Simulation summary

HSE06 hybrid DFT predicts that the point defect C_{i} (q = 0) in AlNi2Mg [Fm-3m] (32-atom cell, from the pure elements) (remark: doubtful: it includes the strain energy of another functional's geometry) has a formation enthalpy of 2.24 eV. HSE06 hybrid DFT predicts that the point defect As_{P} in Co2CaP2 [P3_221] (16.7% As) has a calculated largest energy gap near the Fermi level of 0.673 eV and a calculated HOMO-LUMO energy gap ΔE_HL of 0.673 eV. r2SCAN meta-GGA gives the point defect Na_{i} (q = 0) in IrLiNa2Cl6 [R3] (40-atom cell, from the pure elements) a formation enthalpy of -0.91 eV. HSE06 hybrid DFT predicts that the point defect Cd_{Ta} in rock-salt tantalum(IV) carbide (1 in 27) has a DOS within ~0.4 eV of E_F of 0.225 states/eV per atom. HSE06 hybrid DFT gives the (100) surface of CaMnRhP2 [I-4m2] (5.9 Å film) (remark: doubtful) a workfunction of 3.88 eV. r2SCAN meta-GGA gives a sheet of AlGeTe3 [P-31m] (2 layers) an ionisation energy of 5.49 eV. HSE03 gives the (100) face of ordered CdSe0.8Te0.2 [I-4] (4.9 Å film) an electron affinity χ of 3.92 eV. HSE06 hybrid DFT predicts that Ga4HgP4Se [Cm] has a calculated largest energy gap near the Fermi level of 1.655 eV and a calculated HOMO-LUMO energy gap ΔE_HL of 1.655 eV. DFT (PBEsol) gives Ni2CuAl4 [Amm2] an E_form of -0.43 eV atom⁻¹. HSE06 hybrid DFT gives Au8Ir [I4/mmm] a DOS within ~0.4 eV of E_F of 0.399 states/eV per atom. r2SCAN meta-GGA predicts that the (100) surface of Ta4Nb5 [I4/mmm] (14.7 Å film) has a mean NN distance of 2.791 Å, a geometric slab thickness excluding atomic radii of 12.87 Å and a separation of the closest pair of atoms of 2.717 Å. r2SCAN+rVV10 predicts that Pt substituting for Cr in rhombohedral CrCl3 [R-3] (1 in 8) has a cell spin magnetic moment of 22 μ_B and a maximum site-projected spin moment of 2.961 μ_B. r2SCAN meta-GGA gives Zr4Co3NiBi4 [P-43m] a mean atomic volume of 19.8 Å3/atom. vdW-DF3-opt1 gives Zn2HgS3 [Cmc21] (remark: doubtful: it includes the strain energy of another functional's geometry) an E_form of -0.68 eV atom⁻¹. PET-OMat-S (machine-learned potential) gives CoIr6Ru5 [Immm] a compression modulus of 299 GPa. DFT (PBEsol) gives LiIn5S4Se4 [P-42m] an average electron effective mass of 0.14 m_0. r2SCAN meta-GGA predicts that boron monoselenide [R3m] (remark: doubtful: it includes the strain energy of another functional's geometry) has an E_form of -0.20 eV atom⁻¹. HSE06 hybrid DFT predicts that Cs4KCuO2Se [P4/mmm] has a calculated largest energy gap near the Fermi level of 2.071 eV and a calculated HOMO-LUMO energy gap ΔE_HL of 2.071 eV. r2SCAN meta-GGA predicts that ordered SrSe0.75Te0.25 [Pmmm] has a mean atomic volume of 32.7 Å3/atom. DFT (PBEsol) predicts that a film, in (11-20) orientation, of CoFeMn2 (about 7 Å thick, with Ti for the outermost Mn) (remark: doubtful) has a DOS within ~0.2 eV of E_F of 1.337 states/eV per atom, a spin polarization near E_F of -2.87 % and a maximum site-projected spin moment of 2.653 μ_B. DFT (PBEsol) gives the point defect Vac_{K} (q = 0) in KBC4N4 [I4_1/a] (40-atom cell, from the pure elements) a formation enthalpy of 7.02 eV. r2SCAN meta-GGA gives Ni4Cr [I4/m] a lattice parameter a of 5.520 Å, a lattice parameter c of 3.440 Å, a ρ of 9.086 g/cm^3, a mean NN distance of 2.438 Å and a separation of the closest pair of atoms of 2.437 Å. MN15-L predicts that Cu3PdPt2 [P4/mmm] has a DOS within ~0.4 eV of E_F of 0.839 states/eV per atom. HSEsol gives the (010) surface of Li2TiO3 [C2/c] (12.8 Å film) a calculated band gap of 3.37 eV. HSE06 hybrid DFT gives the point defect Zn_{Ag} (q = 0) (next to 9 Ag and 3 Au) in ZnAg7Au3 [P3] (33-atom cell) (remark: doubtful) a DOS within ~0.4 eV of E_F of 0.217 states/eV per atom. SCAN+rVV10 predicts that a neutral Cs vacancy in CsPO3 [Pnma] (40-atom cell, from the pure elements) (remark: doubtful: it includes the strain energy of another functional's geometry) has a formation enthalpy of 6.09 eV. HSE12s predicts that the (010) face of Fe5As [Cmmm] (11.8 Å film) has a DOS within ~0.2 eV of E_F of 0.354 states/eV per atom, a spin polarization near E_F of -37.75 % and a maximum site-projected spin moment of 3.383 μ_B. DFT (PBEsol) gives the (11-20) surface of Ti2NAs [R3m] (9.4 Å film) an E_surf of 2.08 J m-2. HSE06 hybrid DFT predicts that FrTe [Pbam] has a lattice parameter a of 6.369 Å, a b-axis lattice constant of 12.05 Å and a lattice parameter c of 5.094 Å. OFR2 gives the point defect Al_{Ti} (q = 0) (next to 10 Al and 2 Ti) in Al7Ti3 [P-1] (30-atom cell, Al-rich) (remark: doubtful: it includes the strain energy of another functional's geometry) a formation enthalpy of 0.04 eV. HSE06 hybrid DFT gives the point defect In_{Y} in yttrium(III) fluoride [P-3c1] (1 in 6) a calculated largest energy gap near the Fermi level of 7.308 eV and a calculated HOMO-LUMO energy gap ΔE_HL of 7.308 eV. MS2 gives a sheet of BiSeBr [P63mc] (4 layers) (remark: doubtful) an electron affinity χ of 5.88 eV.